Computed values

Si2CGe (space group R3m) by PBE → cell parameter a 3.434 angstrom, c-axis length 17.96 angstrom
Al<sub>2</sub>NP (space group R3m), C<sub>P</sub> defect, 1/7 substitution by PBEsol → cell parameter a 3.389 angstrom, c-axis length 17.24 angstrom, average bond length at the dopant site (4 nearest neighbors) 1.943 angstrom, lattice volume change on a per-atom basis -4.551 %
wurtzite boron monophosphide by PBEsol → cell parameter a 3.180 angstrom, c-axis length 5.275 angstrom, theoretical density 3.004 g cm⁻³, average nearest-neighbour interatomic distance 1.952 angstrom, shortest interatomic distance d<sub>min</sub> 1.952 angstrom; vs experimental value: BP (cubic, F-43m): density = 2.9 g/cm³ (298 K)
Ti<sub>2</sub>LaKO<sub>6</sub> (space group Amm2), F<sub>O</sub> defect (site 2 of 3), x_F = 8.33% by PBEsol → cell parameter a 7.872 angstrom, lattice constant b 5.512 angstrom, c-axis length 5.512 angstrom, average bond length at the dopant site (2 nearest neighbors) 2.143 angstrom, lattice volume change on a per-atom basis 1.166 %